Simulation summary

Within r2SCAN, MnFeCo2B2 (Fmm2) (remark: doubtful: it includes the strain energy of another functional's geometry) is found to have an energy of mixing from FeCoB and MnCoB in the Fmmm structure of 12.87 meV/atom.